First-principles data

boundary diffusion of Mo in hcp Ru along the (11-24)[1-100] symmetric tilt boundary / DFT-PBEsol (remark: the same calculation in r2SCAN missed its lab check) / Em(Mo_Ru–V_Ru) along [1-100]: 2.18 eV / Em(Mo_Ru–V_Ru) along [22-4-3]: 2.04 eV / molybdenum interstitial or interstitialcy migration barrier in the [1-100] direction: 2.19 eV / molybdenum interstitial or interstitialcy migration barrier in the [22-4-3] direction: 1.70 eV